Calculated properties

Cs2Ca2H2ClF3 (Fmmm) by PET-MAD-S 1.6 (machine-learned potential) (remark: doubtful: the cell and its end members may not have kept one structure) → CsCaHF₂–CsCaHCl₂ mixing energy (P4/mmm endmembers as reference) 34.55 meV per atom